Calculated properties

Calculations on the reaction [C4H10O3P]H* + HfCl4 → [C4H10O3P]HfCl3* + HCl at a full inhibitor layer of butylphosphonic acid (bound by BuPO3H2 + OH* → PC4H10O3* + H2O; 3.4 per nm²), less one molecule per cell, on amorphous TiO2 surface bearing 4.1 OH groups per nm² (1.46 nm² cell, gas at 10 Pa) with transition-state theory on HSE06-D3(BJ)//r2SCAN+rVV10 (remark: not checked against measurements; an unconfirmed saddle; one patch of a glass that a learned potential made; the reference layer relaxed to a lower form; with estimated vibrations) yield an Arrhenius parameter Ea for the rate constant from the adsorbed state at 250 °C of 0.67 eV, a log10 of the rate constant from the adsorbed state in s⁻¹ at 250 °C of 6.6, a log10 of the backward rate constant (s⁻¹) at 250 °C of 11.7 and a log10 of the reactive sticking probability at 250 °C of 0.0.
With transition-state theory on optB88-vdW//r2SCAN+rVV10, we obtain for the reaction [C2H3O2]* + MoCp2H2 → H* + [C2H3O2]MoH(C5H5)2* (MoCp2H2 = bis(cyclopentadienyl)dihydridomolybdenum) at a full inhibitor layer of acetic acid (bound by AcOH + OH* → C2H3O2* + H2O; 5.4 per nm²) on amorphous Al2O3 surface bearing 7.2 OH groups per nm² (1.11 nm² cell, gas at 10 Pa) (remark: not checked against measurements; a higher saddle may lie on the way; an unconfirmed saddle; one patch of a glass that a learned potential made; other bonds change too; the reference layer relaxed to a lower form; the slab has a lower form; with estimated vibrations) an Arrhenius parameter Ea for the rate constant from the adsorbed state at 250 °C of 3.20 eV, a log10 of the rate constant from the adsorbed state in s⁻¹ at 250 °C of -18.5, a log10 of the backward rate constant (s⁻¹) at 250 °C of -0.6 and a log10(r_fwd / s⁻¹) per site at 250 °C, reverse reaction neglected of -24.9.